A sheet of ordered In$_{0.5}$Ga$_{0.5}$S$_{0.75}$Se$_{0.25}$ was studied in TPSS (remark: doubtful), where its hole mass (harmonic mean over directions) equals 3.559 m_e. A sheet of monoclinic Ge$_3$S$_2$I$_2$ (space group C2/m) (1 layer) was studied in r2SCAN+rVV10 (remark: doubtful), where its hole mass (harmonic mean over directions) equals 0.124 m_e. Within LAK, K2TlBr3 (space group Immm) (remark: doubtful) is found to have a hole mass (harmonic mean over directions) of 1.016 m_e. monoclinic GaKSe$_2$ (space group C2/c) was studied in r2SCAN+rVV10, where its hole mass (harmonic mean over directions) equals 0.818 m_e.